crystal; case; method; remark; result
Sc substituting for Hf near the a-HfO₂/a-InGaZn₄O₇ interface; 0.7 Å into the amorphous HfO2 from interface 1, at a site bonded to 5 O; TASK; "one site in one model; a metastable level in HSE06; the same calculation in HSE06 missed its lab check"; Fermi level above the amorphous InGaZn₄O₇ VBM at which charge states 0 and -1 have equal formation energy 0.51 eV
interstitial-type Ga defect near the boundary of non-crystalline Al₂O₃ on non-crystalline InGaZn₄O₇; 4.7 Å into the amorphous Al2O3 from interface 1, bonded to 5 O at charge +3, bonded to 1 Al + 2 O at charge +1; HISS; "one site in one model; a metastable level in HSE06; not converged with the cell's size; the same calculation in HSE06 missed its lab check"; Fermi level above the amorphous InGaZn₄O₇ VBM at which charge states +2 and +1 have equal formation energy 2.75 eV